Simulation summary

Crystal; Symmetry; System; Functional; Result
Ni2GeSi; P21/m; (011) surface, no spin; DFT (r2SCAN); work function 4.76 eV
Ti2IrAl3; P6_3/mmc; -; DFT (r2SCAN); heat of formation -0.71 eV/atom
Gd3CuO6; P-1; -; r2SCAN+rVV10; "rigidity modulus 59 GPa; Young's modulus of elasticity 154 GPa"
ZnNiGe2O6; C2/c; -; hybrid DFT (HSE06); "largest atomic magnetic moment 1.73 μ_B; volume magnetization μ0M 0.00 T; energy advantage of parallel spin alignment over the best alternative arrangement -2 meV per magnetic atom"
Nb2S3; P21/m; (10-1) surface; DFT (r2SCAN); E_surf 0.24 J/m2
OsVTe3; P21/m; -; r2SCAN+rVV10; bulk modulus B 36 GPa
Ag2ZnSiTe4; I-4; -; r2SCAN+rVV10; "volumetric mass density 5.80 g/cm³; energy relative to competing phases 1 meV/atom; cohesive energy Ec 3.05 eV/atom"
Mn2TiSe4; Cm; -; DFT (r2SCAN); mean atomic volume 21.1 Å^3/atom
CsSb2F7; C2/c; -; DFT (r2SCAN); "hole self-trapping energy 1.286 eV; energy of the self-trapped hole level above the valence band maximum 3.16 eV"
La2RuIn8; P4/mmm; -; r2SCAN+rVV10; bulk modulus B 70 GPa
Zn2AlO2N; Cmc2_1; Mo-for-Al substitution (MoAl); r2SCAN, against HSE06's band edges; distance of the deepest charge transition level from the closer band edge 1.58 eV
PbTiTeO6; P-31c; neutral O vacancy (VO), O-rich; DFT (r2SCAN); E_f 2.58 eV